| Crystal | Symmetry | System | Method | Energy relative to the Amm2 order with 62% unlike pairs [meV/atom] |
|---|---|---|---|---|
| V6O7F5 | Amm2 | Amm2 order with 43% unlike pairs | PET-OMat-S (machine-learned potential) | -18.33 |